* RbAuC2 (P4/mmm, No. 123), (110)-oriented surface, 12.6 Å film: DFT-HSE06 specific surface energy 0.13 J m-2
* SrCo2Ga2 (P4/nmm, No. 129), (100)-oriented surface, 4.2 Å film: optB88-vdW (remark: doubtful: it includes the strain energy of another functional's geometry) specific surface energy 1.06 J m-2
* Nb2Au (P4/nmm, No. 129), (100)-oriented surface, 8.4 Å film: DFT (LDA) (remark: doubtful: it includes the strain energy of another functional's geometry) specific surface energy 2.61 J m-2
* Fe6Co (R-3m, No. 166), (0001)-oriented surface, 5.7 Å film: DFT-HSE06 (remark: doubtful: it includes the strain energy of another functional's geometry) specific surface energy 2.51 J m-2
* Mg2LaPt (Cmcm, No. 63), (010)-oriented surface, 10.3 Å film: PET-OMAD-S (machine-learned potential) specific surface energy 0.82 J m-2
* Y2ScGa6 (P6/mmm, No. 191), (10-10)-oriented surface, 6.3 Å film: DFT-HSE06 (remark: doubtful: it includes the strain energy of another functional's geometry) specific surface energy 1.20 J m-2
* ScHf3C2S2 (P3m1, No. 156), (11-20)-oriented surface, 6.7 Å film: DFT-HSE06 (remark: doubtful: it includes the strain energy of another functional's geometry) specific surface energy 2.39 J m-2
* Ti2Mo2Rh (I4/mmm, No. 139), (110)-oriented surface, 6.6 Å film: DFT-PBEsol specific surface energy 2.71 J m-2
* Sc4FeCo3 (I4/mmm, No. 139), (100)-oriented surface, 10.8 Å film: HISS (remark: doubtful: it includes the strain energy of another functional's geometry) specific surface energy -0.51 J m-2
* Mn2Fe (C2/c, No. 15), (001)-oriented surface, 3.9 Å film: DFT-r2SCAN specific surface energy 2.87 J m-2
* TiZn (P4/mmm, No. 123), (101)-oriented surface, 13.5 Å film: PET-MAD-S 1.6 (machine-learned potential) specific surface energy 1.92 J m-2
* YGe (Pnma), (100) surface, 7.9 Å film: HSEsol (remark: doubtful: it includes the strain energy of another functional's geometry) specific surface energy 1.74 J m-2
* BaAgBi (P4/nmm), (100) surface, 7.5 Å film: DFT (LDA) (remark: doubtful: it includes the strain energy of another functional's geometry) specific surface energy 0.73 J m-2
* monoclinic aluminum niobate (C2/m, No. 12), (001)-oriented surface, 18.5 Å film: DFT-r2SCAN specific surface energy 0.88 J m-2
* Cd3HgZnS5 (R3m, No. 160), (11-20)-oriented surface, 4.1 Å film: PET-MAD-S 1.6 (machine-learned potential) specific surface energy 0.33 J m-2
* Mg2Pd (I4/mcm, No. 140), (101)-oriented surface, 10.5 Å film: MS-PBEl (remark: doubtful: it includes the strain energy of another functional's geometry) specific surface energy 1.11 J m-2
* BaSrF2 (R-3m, No. 166), (11-20)-oriented surface, 4.4 Å film: HISS+SOC (remark: doubtful: it includes the strain energy of another functional's geometry) specific surface energy 0.35 J m-2
* beryllium nitride (Be3N2) (P63/mmc, No. 194), (10-10)-oriented surface, 7.4 Å film: DFT-PBEsol specific surface energy 1.87 J m-2
* In3AsS2 (Immm), (100) surface, 7.9 Å film: PET-MAD-S 1.6 (machine-learned potential) specific surface energy 0.41 J m-2
* MgBe2S3 (Cc), (010) surface, 16.4 Å film: DFT-HSE06 specific surface energy 0.59 J m-2
* Nb5In (P4/mmm, No. 123), (110)-oriented surface, 4.8 Å film: DFT-HSE06 (remark: doubtful: it includes the strain energy of another functional's geometry) specific surface energy 2.03 J m-2
* PdRhSe3 (R-3, No. 148), (10-10)-oriented surface, 5.5 Å film: DFT-r2SCAN specific surface energy 0.75 J m-2
* AgCuAu2Sn2 (Cmme, No. 67), (110)-oriented surface, 5.3 Å film: vdW-DF-C09 (remark: doubtful: it includes the strain energy of another functional's geometry) specific surface energy 1.04 J m-2
* CoNi4Cu5 (C2/m, No. 12), (100)-oriented surface, 18.6 Å film: WC (remark: doubtful: it includes the strain energy of another functional's geometry) specific surface energy 2.63 J m-2